Calculated properties

crystal & system & method & remark & atomic spin population (Voronoi partitioning) [electrons] \\
\hline
Si & Si self-interstitial, charge -1, spin 1/2, about C2v symmetry, nucleus: Si with 4 Si at 2.34 to 2.35 Å, 3.98 Å from the atom with the most spin, mean of 4 alike & PBEsol on HSE06 geometries & probably depends on the cell's size; sensitive to the k-mesh & 0.009 \\